We ran revTPSS on MgSeO4 (space group I-4) and found that its volume per atom is 19.1 A^3/atom. We ran AM05 on LaY2NC2 (space group P-3m1) (under biaxial strain of +1% in the (0001) plane) and found that its volume per atom is 16.9 A^3/atom. When TaSnSe2 (space group P-6m2) (-1.5% uniaxial strain along [1-100]) is calculated with PBEsol, the volume per atom is 22.7 A^3/atom. When PtNi2Ga (space group I-4m2) is calculated with LDA, the volume per atom is 12.0 A^3/atom.